{"formula": "a rearranged form of bare monoclinic HfO2(001), after adsorbing 11.4 HCl per nm²", "case": "1.05 nm² cell", "xc": "r2SCAN+rVV10", "remark": "a rebuilt layer, which a real surface needn't reach; from a provisional projection", "mean ICOHP per Cl–Hf bond, added Cl with 1 Hf neighbours [eV]": -4.95, "mean Cl-Hf bond order (ICOBI) for added Cl bonded to 1 Hf": 0.83}